DFT results

LDA gives D022 titanium trialuminide [I4/mmm] (+1.5% biaxial strain parallel to (001), zero out-of-plane strain) a minimum optical phonon frequency ω_min at the Γ point (imaginary modes negative) of 197.3 cm⁻¹.